DFT results

Phosphorus on the sulfur site in a sheet of Ta₂S (1 in every 8 substituted) was studied in DFT-PBEsol, where its substitution energy equals 0.42 eV.

Titanium on the scandium site (site 2 of 2) in Sc₂CdSnO₆ (R3, rhombohedral) (1 in every 8 substituted) was studied in B3LYP, where its calculated largest Eg near the Fermi energy equals 3.051 eV, its net μ_spin per cell equals 0.998 Bohr magnetons and its largest atomic spin magnetic moment equals 0.877 Bohr magnetons.

Within DFT (LDA), gallium on the tin site in orthorhombic cadmium metastannate (1 in every 8 substituted) (remark: doubtful: it includes the strain energy of another functional's geometry) is found to have a substitution energy of 1.36 eV.

Within DFT-r2SCAN, the (010) surface of La6GeSe5 (C2/m) (12.8 Å film) is found to have a surface energy γ of 0.87 J/m².

A sheet of Mn2Ga2Se5 (P-3m1) (2 layers) was studied in MS0 (remark: not the ground state; doubtful), where its spin polarization around the Fermi energy equals 67.19 %.

A neutral F vacancy (site 3 of 3) in AgRhF5 (C2/c) (28-atom cell, from the pure elements) was studied in DFT-r2SCAN, where its defect formation energy equals 3.16 eV.

Within DFT-r2SCAN, CoAu₂AgIn (11-20) (P3m1, trigonal) (4.3 Å thick film) is found to have a net magnetic moment μ of 0.37 μB/atom.

Within DFT-HSE06, copper on the palladium site in Nb₂Pd (P4/nmm, tetragonal) (1 in every 8 substituted) (remark: doubtful: it includes the strain energy of another functional's geometry) is found to have a substitution energy of 0.94 eV.

Within r2SCAN+rVV10, a neutral Ag vacancy in a sheet of AgCoCl3 (20-atom cell) (remark: not the ground state) is found to have a net μ_spin per cell of 13 Bohr magnetons and a largest atomic spin magnetic moment of 2.611 Bohr magnetons.

A neutral iridium-on-germanium antisite in Ti₂Mn₂Ir₂AlGe (P-4m2, tetragonal) (32-atom supercell, referenced to the pure elements) was studied in DFT-PBEsol, where its defect formation energy equals 0.87 eV.

Within PBEsol+DMFT, a neutral Co-on-Al antisite (site 2 of 3) in CoNi2Al3 (P4/mmm) (48-atom cell) is found to have a long-time d-shell moment in the paramagnet (maximum over sites) of 1.444 Bohr magnetons and a highest instantaneous on-site magnetic moment of the d electrons of 1.772 Bohr magnetons.

Within r2SCAN+rVV10, scandium on the titanium site in TiMnFe₄ (F-43m, cubic) (1 in every 4 substituted) (remark: doubtful) is found to have a substitution energy of 0.70 eV.

Within optB88-vdW, TaNbC₂ (101) (I4₁/amd, tetragonal) (4.0 Å thick film) is found to have a density of states N(E) averaged over approximately EF ± 0.2 eV of 0.359 states/eV per atom.

ZrTiAg₈ (C2/m, monoclinic) was studied in DFT-PBEsol (remark: doubtful: it relaxed to a cell whose proportions differ from the given one's by over 8%), where its incompressibility equals 123 GPa.

The neutral niobium self-interstitial in NbW₂MoS₈ (Pmm2, orthorhombic) (24-atom supercell, referenced to the pure elements) was studied in optB88-vdW (remark: doubtful: it includes the strain energy of another functional's geometry), where its defect formation energy equals 0.27 eV.

Within LDA (VWN), Na₂Li₂HfO₄ (P-1, triclinic) is found to have a calculated band gap of 3.28 eV.